Simulation summary

HSE06+BSE run on Be2ZnCdSe4 [I-4] finished: refractive index at 589 nm including excitonic effects = 2.796